How well do first-principles methods describe alpha-Na2S2 (P-62m)?

Formation energy: calculated: PET-OMat-S (machine-learned potential) -0.842 eV/atom; WC -0.935 eV/atom; PBE -0.844 eV/atom; r2SCAN -1.022 eV/atom; PET-OMAD-S+D3(BJ) (machine-learned potential) -0.967 eV/atom; LDA -1.011 eV/atom; AM05 -0.863 eV/atom; r2SCAN+rVV10 -1.02 eV/atom; PET-OMAD-S (machine-learned potential) -0.84 eV/atom; SevenNet-l3i5 (machine-learned potential) -0.853 eV/atom; MACE-MPA-0+D3(BJ) (machine-learned potential) -0.974 eV/atom; HSE06 -0.924 eV/atom; PBEsol -0.843 eV/atom; PET-MAD-S 1.6 (machine-learned potential) -1.033 eV/atom | expt.: -201.3 kJ/mol for NaS, or -1.043 eV/atom (formation enthalpy, 298 K); -94.9 kcal/mol, or -1.03 eV/atom (formation enthalpy, 298 K)
Density: calculated: HSE06 2.02 g/cm³; r2SCAN 2.05 g/cm³; PBE 1.999 g/cm³; PBEsol 2.085 g/cm³; r2SCAN+rVV10 2.1 g/cm³ | expt.: 2.01 g/cm³ (α, Na2O2 type)
Lattice constant a: calculated: r2SCAN 7.549 Å; PBE 7.671 Å; PBEsol 7.594 Å | expt.: 7.629 Å (α, Na2O2 type, X-ray diffraction)
Lattice constant c: calculated: r2SCAN 5.352 Å; PBEsol 5.268 Å; PBE 5.383 Å | expt.: 5.394 Å (α, Na2O2 type, X-ray diffraction)